Computed values

Within r2SCAN, orthorhombic indium aluminum nitride (InAlN2) (space group Pmc2_1, #26) is found to have a DOS effective mass md* of the conduction band of 0.20 m_0, an effective density of states in the conduction band at 300 K of 2.3e+18 cm⁻³, an energy distance from the lowest conduction band to the next of 2.48 eV, a mh* of 1.1 m_0, a mh* (DOS) of 2.0 m_0 and an effective density of states for holes at T = 300 K of 7e+19 cm⁻³.
Within r2SCAN+rVV10, hexagonal rubidium silver telluride (RbAgTe) (space group P6_3/mmc, #194) is found to have a me* in the ab plane of 0.090 m_0 and a me*[001] of 0.43 m_0.
Within r2SCAN, orthorhombic YNi6Al6 intermetallic (space group Immm, #71) is found to have an elastic modulus c44 of 58.4 GPa, an elastic modulus c55 of 100 GPa and an elastic modulus c66 of 66.7 GPa.
Within r2SCAN+U, monoclinic cesium neptunium iodide (CsNpI4) (space group C2/c, #15) is found to have a Np–I nearest-neighbor distance of 3.03 Å and a Cs–I nearest-neighbor distance of 3.78 Å.
Within r2SCAN+rVV10, TcSbO2F8 (space group P21/c) is found to have a calculated smallest valence-to-conduction band separation at the same k-point of 3.72 eV and a calculated E_gap with SO coupling of 3.70 eV.
Within r2SCAN+U, MgZrV2O6 (space group P1) is found to have an elastic modulus c44 of 91.0 GPa, an elastic modulus c55 of 84.6 GPa, an elastic modulus c66 of 87.6 GPa, an elastic modulus c14 of 2.0 GPa, an elastic modulus c15 of 1.2 GPa and an elastic modulus c16 of -12.8 GPa.
orthorhombic AsO4Pd (space group Pnc2, #30) was studied in r2SCAN, where its Pd 4d electron count per atom (filled states) equals 8.1, its occupied Pd 4d band center relative to the valence band maximum equals -3.77 eV, its As 4s electron count per atom (filled states) equals 0.7, its occupied As 4s band center relative to the valence band maximum equals -11.26 eV, its As 4p electron count per atom (filled states) equals 1.2 and its occupied As 4p band center relative to the valence band maximum equals -7.40 eV.
Within r2SCAN+rVV10, triclinic lithium zinc iodide (LiZnI3) (space group P-1, #2) is found to have a mh* (DOS) of 2.2 m_0, an effective density of states for holes at T = 300 K of 8e+19 cm⁻³ and a splitting of the top two valence bands of 0.19 eV.
monoclinic sodium thallium protactinium sulfide (NaTl3Pa2S6) (space group C2/m, #12) was studied in r2SCAN+rVV10, where its S 3p electron count per atom (filled states) equals 4.5 and its EF-referenced center of mass of the occupied S 3p partial DOS equals -3.72 eV.
BaCdOTe (space group P63mc) was studied in r2SCAN+rVV10, where its mean net atomic charge of Ba from Bader analysis equals 1.51 e, its mean net atomic charge of Cd from Bader analysis equals 0.71 e, its mean net atomic charge of O from Bader analysis equals -1.35 e and its mean net atomic charge of Te from Bader analysis equals -0.86 e.
Within r2SCAN, monoclinic strontium scandium oxide (SrSc2O4) (space group C2/c, #15) is found to have a cell volume per atom of 13.4 A^3/atom.
Within HSE06, monoclinic Ba2CaF14Fe2Mn (space group C2/c, #15) is found to have a calculated VBM–CBM gap of 2.72 eV.
Within r2SCAN, monoclinic strontium palladium germanide (Sr3PdGe3) (space group C2/m, #12) is found to have a ΔHf of -0.73 eV/atom.
triclinic O14P4PbV2 (space group P-1, #2) was studied in r2SCAN+U, where its elastic modulus c45 equals 16.6 GPa, its elastic modulus c46 equals 8.9 GPa and its elastic modulus c56 equals 14.4 GPa.
Within r2SCAN, orthorhombic MgNiPt2 intermetallic (space group Cmmm, #65) is found to have a σ_abs/V for a small spherical nanoparticle in water at λ = 400–700 nm of 17 μm²/μm³ and a σ_abs/V for a small spherical nanoparticle in water at λ = 700–1350 nm of 4.5 μm²/μm³.
Within r2SCAN+rVV10, orthorhombic As2O6S (space group P2_12_12, #18) is found to have a bulk modulus of 29 GPa.
rhombohedral yttrium magnesium nitride (Y3MgN) (space group R-3c, #167) was studied in r2SCAN, where its reflectivity (450 nm) equals 47 %, its reflectivity (550 nm) equals 44 %, its reflectivity (633 nm) equals 46 % and its reflectivity (650 nm) equals 47 %.
rhombohedral silver nickel fluoride (AgNiF3) (space group R-3, #148) was studied in r2SCAN+U, where its cell volume per atom equals 13.5 A^3/atom.
rhombohedral lithium samarium sulfide (LiSmS2) (space group R-3m, #166) was studied in r2SCAN shifted to the HSE06 gap, where its static refractive index n(0) equals 2.34, its optical permittivity ε_opt equals 5.48, its index of refraction n for 589 nm light equals 2.47, its Δn (long-wavelength limit) equals 0.099, its Δn at 589 nm equals 0.118 and its reciprocal dispersive power equals 14.
triclinic C26H18Mn4N20O10 (space group P-1, #2) was studied in r2SCAN+rVV10, where its avg. Bader vol. (Mn) equals 9.7 Å³, its avg. Bader vol. (C) equals 9.1 Å³, its avg. Bader vol. (O) equals 16.6 Å³, its avg. Bader vol. (N) equals 13.6 Å³ and its avg. Bader vol. (H) equals 4.4 Å³.
tetragonal Ba2F2Se2Zn (space group P-4m2, #115) was studied in r2SCAN, where its magnitude of the Zn quadrupole coupling constant equals 5.29 MHz, its frequency of the uppermost Zn NQR line equals 1.59 MHz, its principal EFG component Vzz at the Se site equals -19.9 ×10²¹ V/m² and its EFG asymmetry parameter η at the Se site equals 0.95.
triclinic La13Au2 intermetallic (space group P-1, #2) was studied in r2SCAN, where its La–Au nearest-neighbor distance equals 3.10 Å and its first-neighbor distance r(La–La) equals 3.39 Å.
Within r2SCAN, Ti2AgZn3 (space group P4/mmm) is found to have a DOS at EF of 0.43 per eV per atom.
trigonal C3In2N3Zr8 (space group P-3m1, #164) was studied in r2SCAN, where its cell volume per atom equals 15.2 A^3/atom.
Cs2TlPaBr8 (space group P2/m) was studied in r2SCAN+rVV10, where its avg. Bader vol. (Cs) equals 40.1 Å³, its avg. Bader vol. (Tl) equals 34.4 Å³, its avg. Bader vol. (Pa) equals 19.0 Å³ and its avg. Bader vol. (Br) equals 42.7 Å³.
tetragonal MnCuZn2 intermetallic (space group P4/mmm, #123) was studied in r2SCAN, where its Mn 3d electron count per atom (filled states) equals 5.7, its EF-referenced center of mass of the occupied Mn 3d partial DOS equals -3.12 eV, its Cu 3d electron count per atom (filled states) equals 9.8, its EF-referenced center of mass of the occupied Cu 3d partial DOS equals -3.35 eV, its Zn 3d electron count per atom (filled states) equals 10 and its EF-referenced center of mass of the occupied Zn 3d partial DOS equals -7.64 eV.
trigonal cesium zinc chromium chloride (CsZnCrCl6) (space group P312, #149) was studied in r2SCAN+U+rVV10 shifted to the HSE06 gap, where its index of refraction at 589 nm for light polarized perpendicular to the c-axis equals 1.78 and its index of refraction along c at a wavelength of 589 nm equals 1.76.
Na2GaAlTe4 (space group I-4) was studied in r2SCAN+rVV10, where its Ga 4s electron count per atom (filled states) equals 1.1, its occupied Ga 4s band center relative to the valence band maximum equals -6.80 eV, its Ga 4p electron count per atom (filled states) equals 1.9, its Al 3p electron count per atom (filled states) equals 1.9, its Te 5s electron count per atom (filled states) equals 1.7 and its occupied Te 5s band center relative to the valence band maximum equals -10.51 eV.
Within r2SCAN, orthorhombic zirconium nickel nitride (Zr2NiN) (space group Cmcm, #63) is found to have a reflectivity (450 nm) of 45 %, a reflectivity (550 nm) of 47 %, a reflectivity (633 nm) of 50 % and a reflectivity (650 nm) of 52 %.
Within r2SCAN, Zn5Ga4Al2 (space group C2/m) is found to have an elastic modulus c44 of 29.6 GPa, an elastic modulus c55 of 17.3 GPa, an elastic modulus c66 of 28.4 GPa, an elastic modulus c15 of -1.7 GPa, an elastic modulus c25 of 0.3 GPa and an elastic modulus c35 of -2.5 GPa.
Within HSE06, tetragonal rubidium barium chromium fluoride (RbBa2Cr2F11) (space group I4/mmm, #139) is found to have a size of the largest magnetic moment inside any chromium atomic sphere of 2.41 Bohr magnetons.
Within r2SCAN+rVV10, monoclinic potassium thallium zirconium sulfide (KTlZrS3) (space group P2_1/m, #11) is found to have a calculated minimum vertical band gap in the presence of SOC of 1.33 eV.